With r2SCAN+rVV10, we obtain for C$_{18}$H$_{15}$N$_3$O (P2$_1$) an electron density of states mass of 5.3 m_e, an effective density of conduction states at 300 K of 3.1e+20 per cm³, a distance to the next conduction band of 0.08 eV, a hole mass of 18 m_e, a hole density of states mass of 8.1 m_e and an effective density of valence states at 300 K of 5.8e+20 per cm³.